- Si-site Ni at the Σ11 symmetric tilt grain boundary with (113) boundary plane and [1-10] tilt axis in fluorite CoSi2, one solute atom per 0.94 nm²: RPBE (remark: not checked against measurements) min E_seg vs. substitutional solute in bulk CoSi2 (E_seg < 0: segregation favored) -1.26 eV